Simulation summary

InGaSe2Te in Cm, -0.75% biaxial strain in the (001) plane; PET-OMat-S+D3(BJ) (machine-learned potential); lowest q = 0 optical phonon frequency ν<sub>opt</sub> (minus sign if imaginary) 12.89 1/cm
orthorhombic WNi<sub>2</sub> in Immm, orthorhombic, +2% biaxial strain in the (001) plane; SevenNet-0 (machine-learned potential); lowest q = 0 optical phonon frequency ν<sub>opt</sub> (minus sign if imaginary) 132.4 1/cm
rhombohedral RuNi<sub>4</sub> in R-3m, rhombohedral; PBEsol; lowest q = 0 optical phonon frequency ν<sub>opt</sub> (minus sign if imaginary) 85.99 1/cm
trigonal AlSCl in P3m1, trigonal, +1.5% uniaxial strain along [1-100]; LDA; lowest q = 0 optical phonon frequency ν<sub>opt</sub> (minus sign if imaginary) 68.17 1/cm
monoclinic ordered AgGaS<sub>0.5</sub>Se<sub>1.5</sub> in C2, monoclinic, +1.6% biaxial strain in the (001) plane; HSE06; lowest q = 0 optical phonon frequency ν<sub>opt</sub> (minus sign if imaginary) 33.21 1/cm
monoclinic ordered In<sub>0.5</sub>Ga<sub>0.5</sub>P<sub>0.5</sub>Sb<sub>0.5</sub> in P2<sub>1</sub>/m, monoclinic; HSE06; lowest q = 0 optical phonon frequency ν<sub>opt</sub> (minus sign if imaginary) 25.32 1/cm
rhombohedral InGaZnO<sub>4</sub> in R3m, rhombohedral, -1.5% uniaxial strain along [1-100]; PBEsol; lowest q = 0 optical phonon frequency ν<sub>opt</sub> (minus sign if imaginary) 85.28 1/cm
rhombohedral ordered BaS<sub>0.25</sub>Se<sub>0.75</sub> in R-3m, rhombohedral; r2SCAN+D4; lowest q = 0 optical phonon frequency ν<sub>opt</sub> (minus sign if imaginary) 50.08 1/cm; direction-averaged optical dielectric constant 4.688; direction-averaged n(0) 2.165; birefringence Δn (n<sub>e</sub> − n<sub>o</sub>) -0.001
rhombohedral ordered MgS<sub>0.5</sub>Se<sub>0.5</sub> in R-3m, rhombohedral; r2SCAN; lowest q = 0 optical phonon frequency ν<sub>opt</sub> (minus sign if imaginary) 137.8 1/cm; directionally averaged lattice thermal conductivity κ<sub>L</sub> at 300 K 5.703 W/m-K; phonon thermal conductivity κ<sub>ph</sub> in the plane normal to c at 300 K 5.735 W/m-K; lattice thermal conductivity κ<sub>L</sub> along c at 300 K 5.637 W/m-K; orientation-averaged phonon thermal conductivity at 300 K for isotopically pure material 5.867 W/m-K
tetragonal ordered In<sub>0.5</sub>Al<sub>0.25</sub>Ga<sub>0.25</sub>Se in I-42m, tetragonal, on the lattice of In2AlGaTe4; PET-MAD-S 1.6 (machine-learned potential); lowest q = 0 optical phonon frequency ν<sub>opt</sub> (minus sign if imaginary) -45.16 1/cm
tetragonal ordered Mg<sub>0.5</sub>Zn<sub>0.5</sub>La in P4/mmm, tetragonal; r2SCAN; lowest q = 0 optical phonon frequency ν<sub>opt</sub> (minus sign if imaginary) 82.61 1/cm
orthorhombic La<sub>2</sub>CuPS<sub>5</sub> in Ima2, orthorhombic; PBEsol; lowest q = 0 optical phonon frequency ν<sub>opt</sub> (minus sign if imaginary) 20.14 1/cm; direction-averaged optical dielectric constant 10.78; direction-averaged n(0) 3.283
rhombohedral LaLu<sub>4</sub>AgS<sub>8</sub> in R3m, rhombohedral; r2SCAN; lowest q = 0 optical phonon frequency ν<sub>opt</sub> (minus sign if imaginary) 43.76 1/cm
Ti6Nb2VZn3 in Cmmm, +2.4% biaxial strain in the (001) plane, other dimensions held; PET-OMat-S (machine-learned potential); lowest q = 0 optical phonon frequency ν<sub>opt</sub> (minus sign if imaginary) 46.46 1/cm
Cr3Bi2 in R-3m; PET-OMat-S (machine-learned potential); lowest q = 0 optical phonon frequency ν<sub>opt</sub> (minus sign if imaginary) 68.47 1/cm
monoclinic CoInO<sub>4</sub> in P2<sub>1</sub>/c, monoclinic; SevenNet-l3i5 (machine-learned potential); lowest q = 0 optical phonon frequency ν<sub>opt</sub> (minus sign if imaginary) 68.06 1/cm
tetragonal Hf<sub>3</sub>Ru<sub>2</sub>Cu in P4/mmm, tetragonal; SevenNet-l3i5 (machine-learned potential); lowest q = 0 optical phonon frequency ν<sub>opt</sub> (minus sign if imaginary) 40.52 1/cm
ZrHf2Se4Te2 in P3m1; rVV10; lowest q = 0 optical phonon frequency ν<sub>opt</sub> (minus sign if imaginary) 17.78 1/cm
trigonal KLiCdO<sub>2</sub> in P3m1, trigonal; MACE-MPA-0 (machine-learned potential); lowest q = 0 optical phonon frequency ν<sub>opt</sub> (minus sign if imaginary) 90.36 1/cm
cubic Mg<sub>2</sub>Si in Fm-3m, cubic, at 3 GPa; r2SCAN; lowest q = 0 optical phonon frequency ν<sub>opt</sub> (minus sign if imaginary) 282.1 1/cm
MgCd5Se6 in C222; PBEsol; lowest q = 0 optical phonon frequency ν<sub>opt</sub> (minus sign if imaginary) 40.32 1/cm
monoclinic Ag<sub>2</sub>PbCl<sub>4</sub> in C2/m, monoclinic; r2SCAN; lowest q = 0 optical phonon frequency ν<sub>opt</sub> (minus sign if imaginary) 23.80 1/cm; direction-averaged optical dielectric constant 3.848; direction-averaged n(0) 1.962
tetragonal YIn<sub>4</sub>P<sub>5</sub> in I-4m2, tetragonal; r2SCAN; lowest q = 0 optical phonon frequency ν<sub>opt</sub> (minus sign if imaginary) 37.46 1/cm
hexagonal TaGe<sub>2</sub> in P6<sub>2</sub>22, hexagonal, +1.5% shear strain between [0001] and [1-100]; MACE-MPA-0 (machine-learned potential); lowest q = 0 optical phonon frequency ν<sub>opt</sub> (minus sign if imaginary) 103.8 1/cm